Computed values

At the PBEsol (partly with r²SCAN force constants) + T-matrix and Boltzmann transport level, Sn on P's site in zinc-blende BP (F-43m) (charge -1, no free-carrier scattering) (remark: the same calculation in r2SCAN missed its lab check on dopants that give free carriers) shows a defect concentration for a 10% reduction in lattice thermal conductivity at 300 K of 9.8e+17 cm⁻³ and a defect concentration for a 50% reduction in lattice thermal conductivity at 300 K of 2.7e+19 cm⁻³.
At the PBEsol (partly with r²SCAN force constants) + T-matrix and Boltzmann transport level, the Li interstitial in β-Ga2O3 (C2/m) (defects of charge +1, no scattering by free electrons or holes, mean over crystal directions) (remark: the same calculation in r2SCAN missed its lab check on dopants that give free carriers; the defect's scattering is probably a little low) shows a defect concentration for a 10% reduction in lattice thermal conductivity at 300 K of 7.1e+19 cm⁻³.
According to PBEsol (partly with r²SCAN force constants) + T-matrix and Boltzmann transport, S at the P position in zinc-blende GaP (q = +1, without phonon-carrier scattering) (remark: the same calculation in r2SCAN missed its lab check on dopants that give free carriers; the defect's scattering is probably a little low) has a defect concentration for a 10% reduction in lattice thermal conductivity at 300 K of 3.8e+19 cm⁻³ and a defect concentration for a 50% reduction in lattice thermal conductivity at 300 K of 5.9e+20 cm⁻³.
According to PBEsol (partly with r²SCAN force constants) + T-matrix and Boltzmann transport, Bi on As's site in zinc-blende GaAs (F-43m) (neutral) (remark: the same calculation in r2SCAN missed its lab check) has a defect concentration for a 10% reduction in lattice thermal conductivity at 300 K of 6e+18 cm⁻³ and a defect concentration for a 50% reduction in lattice thermal conductivity at 300 K of 1.6e+20 cm⁻³.